DFT results

Formula & Space group & System & Functional & Remark & Result \\
\hline
Si2Ge5C & P3m1 & neutral C vacancy, 32-atom cell, from the pure elements & PBEsol & - & E$_{form}$ -1.25 eV \\
NbW$_2$MoSe$_8$ & Pmm2 & Ga$_{W}$ center (site 2 of 2), 1 of 4 replaced & r2SCAN+rVV10 & - & density of states within about 0.4 eV of the Fermi energy 0.293 states/eV per atom \\
TiW & Cmmm & - & r2SCAN+SOC & doubtful: it includes the strain energy of another functional's geometry & enthalpy of formation 0.02 eV atom⁻¹ \\
TaMoN2 & Imm2 & - & MACE-MPA-0 (machine-learned potential) & - & volume per atom 10.5 A^3/atom \\
L21 MnAu$_2$Al(110) surface & - & 4.5 Å thick & PW91 & - & density of states within about 0.2 eV of the Fermi energy 0.468 states/eV per atom; spin polarization around the Fermi energy -9.88 %; largest local magnetic moment (spin contribution) 4.464 μB \\
BiSbSe$_3$ & R3m & 2D slab, 3-layer-thick film & PBE+D3(BJ) & - & mean nearest-neighbor separation 2.863 Å; z$_{max}$ − z$_{min}$ of the atomic positions 25.87 Å; average layer spacing d$_{avg}$ 9.461 Å \\
CuAg$_3$ & Pm$\bar{3}$m & - & LDA & - & calculated band-gap energy 0.00 eV \\
Ta2O5 & Cmmm & (010) surface, 19.7 Å film & HSE06@PBE & - & ionization potential 6.82 eV \\
Ba$_2$TiSnO$_6$ & Fm$\bar{3}$m & - & PBE & - & ⟨ε$_∞$⟩ 5.354; direction-averaged n(0) 2.314; double refraction (n$_e$ − n$_o$) 0.000 \\
K$_3$NbO$_8$ & I$\bar{4}$2m & Na$_{K}$ center (8-fold site), 1 of 12 replaced & r2SCAN & - & a 6.786 Å; c lattice constant 7.676 Å; average nearest-neighbor distance at the 8-coordinate dopant site 2.685 Å; ΔV/V (per-atom volumes) -1.743 % \\
MgGeN$_2$ & R3m & - & PET-OMat-S (machine-learned potential) & - & enthalpy of formation -0.43 eV atom⁻¹ \\
Mo$_4$Te$_5$Se$_3$ & - & 2D slab & HSE06 & doubtful: it includes the strain energy of another functional's geometry & enthalpy of mixing from the two-dimensional end members MoSe$_2$ and MoTe$_2$ of the same structure type 10.41 meV/atom \\